Simulation summary

| compound | theory | remark | ΔE of reaction with adsorbates at infinite separation [eV] |
|---|---|---|---|
| elementary step CH3NC* + O* → CH2NC* + OH* on Mo(111) | rev-vdW-DF2 | not checked against measurements | 0.55 |